Simulation summary

Formula, Space group, Case, Theory, Remark, Result
Sr₃AgPd₂Zn₃Ga₃, No. 8, -, HSE06 hybrid DFT, doubtful, mixing enthalpy with respect to R3m SrPdZnGa and R3m SrAgZnGa 6.885 meV/atom
Ba₂SrRuO₆, No. 87, "-1.5% biaxial strain in the (001) plane, other dimensions held", SOGGA11, not the ground state, net spin moment 0.20 Bohr magnetons per atom